First-principles data

Crystal & Space group & System & Functional & Result \\
\hline
AcPdAu & P6_3/mmc, No. 194 & - & phonons alone in r²SCAN, at 300 K & electron λ_mfp (300 K, r2SCAN) 6.5 nm \\
YNiH3 & Cmcm, No. 63 & element: Ni & a learned potential, harmonic, on a structure that the potential relaxed and DFT didn't & minimum optical mode frequency at Γ from a machine-learning force field (MLFF, imaginary modes negative) 110 1/cm; highest Γ-point phonon frequency without LO-TO splitting (machine-learning potential) 1468 1/cm; lowest phonon frequency at cell-doubling wavevectors from a machine-learning potential (negative if imaginary) 57 1/cm; MLIP minimum phonon frequency ω_min (negative if imaginary, otherwise 0) 0 1/cm; highest phonon wavenumber calculated with a machine-learning force field 1468 1/cm; average phonon frequency from a machine-learning interatomic potential 704 1/cm \\